First-principles data

- Al3AuBa2 [Fmmm, No. 69]: DFT-r2SCAN hyperbolic window width 0.00 eV, average imaginary part of the interband relative permittivity (800–2500 nm) 25
- La4S7 [I-42m]: DFT-r2SCAN hyperbolic window width 1.18 eV, average imaginary part of the interband relative permittivity (800–2500 nm) 0.32